Calculated properties

Crystal & Space group & Case & Method & Remark & Result \\
\hline
AsSbSeTe2 & - & sheet, on the lattice of ScSbSeTe2 & r²SCAN & doubtful & CBM depth below vacuum 5.14 eV \\
ZrCrS$_{2}$ & #25 & - & MACE-MPA-0 (machine-learned potential) & not the ground state; without LO-TO splitting & highest optical phonon frequency at Γ 324 cm^-1 \\
InGaN2 & Cm & -1% uniaxial strain along [010] & GGA-PBEsol & doubtful: the gap is so narrow that the bands may be inverted & m$_{e}$* 0.06 mₑ \\
ordered Hf$_{0.25}$Ti$_{0.75}$Si$_{2}$ & #44 & - & r²SCAN & - & near-Fermi-level density of states (DOS, window half-width ≈ 0.4 eV) 0.260 states/eV per atom \\
TlGa$_{3}$AlAs$_{5}$ & #160 & - & GFN1-xTB (tight binding) & without LO-TO splitting & highest optical phonon frequency at Γ 323 cm^-1 \\
ordered In$_{0.5}$Ga$_{0.5}$S$_{0.5}$Te$_{0.5}$ & #6 & - & HSE06@PBE & - & calculated min. direct gap 1.688 eV \\
ordered In$_{0.5}$Ga$_{0.5}$S$_{0.5}$Se$_{0.5}$ & #187 & -2% biaxial strain in the (0001) plane & PET-MAD-S 1.6+D3(BJ) (machine-learned potential) & - & cell volume per atom 24.4 A^3/atom \\
L12 Pt$_{3}$In & #221 & - & SevenNet-0 (machine-learned potential) & - & bulk modulus B$_{0}$ 194 GPa \\